We ran r²SCAN+SOC on a v(P)[0] center in CaNi₄AsP₂ (space group P4/mmm) (supercell of 32 atoms) and found that its near-Fermi-level density of states (DOS, window half-width ≈ 0.4 eV) is 0.548 states/eV per atom. When a Pt(Pd) center (site 1 of 3) in Pd₄NiCuSn₂ (space group Pmmm) (x_Pt = 12.5%) is calculated with DFT-r2SCAN, the near-Fermi-level density of states (DOS, window half-width ≈ 0.4 eV) is 0.373 states/eV per atom.